First-principles data

We ran PBEsol on TiCo₂Al₂ (space group R3m, no. 160) and found that its calculated electronic band gap is 0.00 eV.
When ordered Pd₂AgZn₀.₅Hg₀.₅ (space group P4/mmm, no. 123) (1/1 SL) is calculated with PBEsol, the E_form is -0.23 eV/atom.
We ran r2SCAN on CuAgO3 (space group P2) (2 + 2 superlattice) and found that its calculated density is 6.506 g/cc, its mean nearest-neighbour (NN) spacing is 1.877 Å, its a-axis lattice constant is 7.962 Å, its length of lattice vector b is 3.586 Å, its c is 8.014 Å and its β (conventional cell) is 101.7 °.
When SrSbO₂Br (space group P2₁/m, no. 11) is calculated with r2SCAN, the hole effective mass (harmonic mean over directions) is 1.066 m0.
When Rb2SrCaAsP (space group Pm) (2 + 2 superlattice) is calculated with HSE06, the E_form is -0.85 eV/atom.
When LaAuInGa₂ (space group Imm2, no. 44) is calculated with SCAN+rVV10 (remark: doubtful: it includes the strain energy of another functional's geometry), the E_form is -0.78 eV/atom.
When BaAt₂ (space group P3̄m1, no. 164) is calculated with rev-vdW-DF2, the average volume per atom is 54.0 Å^3/atom.
We ran PBEsol on MoMnFeGa (space group F4̄3m, no. 216) and found that its average DOS within approximately ±0.4 eV of the Fermi level is 0.605 states/eV per atom.
When AgScS₂ (space group I4̄2d, no. 122) is calculated with PET-MAD-S 1.6 (machine-learned potential), the average volume per atom is 24.2 Å^3/atom.
When ordered LuSb₀.₅As₀.₅ (space group R3̄m, no. 166) is calculated with HSE06, the E_form is -1.44 eV/atom.
We ran WC on MnFe₂Ge (space group P4/mmm, no. 123) and found that its average volume per atom is 11.7 Å^3/atom.
We ran LDA on Pt₂Ni (space group I4/mmm, no. 139) and found that its calculated electronic band gap is 0.00 eV.
We ran HSE06+D3(BJ) on ordered Hf₀.₅Ti₀.₅Br₃ (space group P3̄1m, no. 162) (remark: doubtful) and found that its largest local magnetic moment (spin contribution) is 0.008 Bohr magnetons.
When ordered Zn₀.₅Cd₀.₅Se (space group P3m1, no. 156) (3/3 SL) is calculated with PET-MAD-S 1.6 (machine-learned potential), the average volume per atom is 25.7 Å^3/atom.
When Mg₂C (space group Fm3̄m, no. 225) is calculated with PET-OMat-S (machine-learned potential), the E_form is 0.22 eV/atom.
When ordered TaMo₀.₅W₀.₅N (space group P4mm, no. 99) (1/1 SL) is calculated with RPA@r2SCAN, the E_form is -0.81 eV/atom.